DFT results

According to r2SCAN meta-GGA, HfLu3Pd4 in Cm, no. 8 (-0.8% uniaxial strain along [001]) has a d_max from Lu to its first coordination shell of 2.980 angstrom and a mean transverse strain ε_trans of 0.317 %.
At the HSE06 hybrid DFT level, Lu2O7Ti2 in C2/m, no. 12 (-3% uniaxial strain along [001]) shows a d_max from Lu to its first coordination shell of 2.247 angstrom and a mean transverse strain ε_trans of 1.034 %.
According to r2SCAN+D3(BJ), LuSbI6 in C2 (-1% biaxial strain in the (001) plane) has a d_max from Lu to its first coordination shell of 2.971 angstrom and a strain along the (001) plane normal of 0.443 %.
At the r2SCAN meta-GGA level, LuO3 in Cmcm shows a d_max from Lu to its first coordination shell of 2.203 angstrom.
According to r2SCAN meta-GGA, LuO4W in P2/c, no. 13 (+0.8% biaxial strain in the (010) plane) has a d_max from Lu to its first coordination shell of 2.290 angstrom and a strain along the (010) plane normal of -0.984 %.